Computed values

(111)-oriented PtS2 surface (space group #205), 10.1 Å thick film
functional: r²SCAN
VBM depth below vacuum: 6.19 eV

(11-20)-oriented ordered Mg0.5Hg0.5Se surface (space group #160), 8.6 Å thick film
functional: HSE06@PBE
VBM depth below vacuum: 6.36 eV

r-BN (space group R3m), sheet, 3 layers
functional: LDA
remark: doubtful
VBM depth below vacuum: 5.84 eV

(100)-oriented SrSbBr surface (space group #43), 4.9 Å thick film
functional: GGA-PBE
remark: doubtful: the cells may differ in a second way, such as a distortion that only some of them made, so their differences needn't come from the stated change
VBM depth below vacuum: 4.05 eV